Task: estimate the HSE result for Ba2EuBiO6 (space group R-3).
Answer: total magnetic moment per atom 0.60 μB/atom

Q: What does GGA-PBE give for PtYb (space group Pm3̄m)?
A: The total magnetic moment per atom is 0.11 μB/atom.

Q: What does r²SCAN+rVV10 give for LaYAg2As4 (space group Cm)?
A: The total magnetic moment per atom is 0.00 μB/atom.

Q: What does r²SCAN+D4 give for Hg7O6Cl2 (space group C2)?
A: The total magnetic moment per atom is 0.00 μB/atom.

Q: What does HSE give for CsNaO (space group P4/nmm)?
A: The total magnetic moment per atom is 0.00 μB/atom.

Task: estimate the GGA-PBE result for CaTe₂ (space group Pa3̄).
Answer: total magnetic moment per atom 0.00 μB/atom

Q: What does r²SCAN give for Be₄Co₃Ru (space group Fmm2) (remark: the magnetic order is undecided)?
A: The total magnetic moment per atom is 0.48 μB/atom.

As measured, Mn0.5Cr0.5O2 (alloy, orthorhombically distorted rutile, CaCl2 type, Pnnm) has a saturation moment per atom of 0.107 μB.
Q: What does r²SCAN+U give for CrMnO₄ (space group P4̄2₁m)?
A: The total magnetic moment per atom is 0.00 μB/atom.